r²SCAN predicts that orthorhombic Pd$_4$Cu$_4$Au$_3$ (#71) has a unscreened plasma energy of free electrons of 6.19 eV, a least unscreened plasma energy over polarisations of 5.44 eV, a plasmonic quality −ε1/ε2 at 633 nm of 0.60, a sunlight absorbed by an opaque piece of 33 %, a daylight through a 10 nm film of 31 % and a width of hyperbolic range of 0.00 eV.
r²SCAN gives orthorhombic CaAg$_7$Ga$_5$ (#44) a unscreened plasma energy of free electrons of 4.86 eV, a least unscreened plasma energy over polarisations of 3.70 eV, a lowest plasmon of 10.70 eV, a plasmonic quality −ε1/ε2 at 633 nm of 0.84, a sunlight absorbed by an opaque piece of 25 % and a daylight through a 10 nm film of 21 %.
r²SCAN predicts that LaIrIn4Ga (P4/mmm) has a unscreened plasma energy of free electrons of 4.87 eV, a least unscreened plasma energy over polarisations of 4.24 eV, a lowest plasmon of 12.54 eV, a plasmonic quality −ε1/ε2 at 633 nm of 0.19, a sunlight absorbed by an opaque piece of 38 % and a daylight through a 10 nm film of 22 %.
r²SCAN gives tetragonal SrRuSn$_4$ (#140) a unscreened plasma energy of free electrons of 2.23 eV, a least unscreened plasma energy over polarisations of 1.72 eV, a lowest plasmon of 13.57 eV, a sunlight absorbed by an opaque piece of 52 %, a daylight through a 10 nm film of 37 % and a width of hyperbolic range of 0.10 eV.
r²SCAN predicts that tetragonal Sc$_4$MoRu$_5$ (#123) has a unscreened plasma energy of free electrons of 4.92 eV, a least unscreened plasma energy over polarisations of 2.62 eV, a lowest plasmon of 10.95 eV, a sunlight absorbed by an opaque piece of 41 %, a daylight through a 10 nm film of 23 % and a width of hyperbolic range of 0.00 eV.
r²SCAN gives Sr2AuZn4Al3 (P-4m2) a unscreened plasma energy of free electrons of 5.33 eV, a least unscreened plasma energy over polarisations of 4.51 eV, a lowest plasmon of 11.72 eV, a plasmonic quality −ε1/ε2 at 633 nm of 0.46, a sunlight absorbed by an opaque piece of 32 % and a daylight through a 10 nm film of 27 %.
r²SCAN gives Ti2Ru4Ga3 (P-3m1) a unscreened plasma energy of free electrons of 2.67 eV, a least unscreened plasma energy over polarisations of 2.61 eV, a lowest plasmon of 19.57 eV, a sunlight absorbed by an opaque piece of 45 %, a daylight through a 10 nm film of 11 % and a width of hyperbolic range of 0.00 eV.
r²SCAN gives rhombohedral Ti$_8$C$_3$ON$_3$ (#166) a unscreened plasma energy of free electrons of 3.91 eV, a least unscreened plasma energy over polarisations of 3.72 eV, a lowest plasmon of 12.29 eV, a plasmonic quality −ε1/ε2 at 633 nm of 0.28, a sunlight absorbed by an opaque piece of 44 % and a daylight through a 10 nm film of 37 %.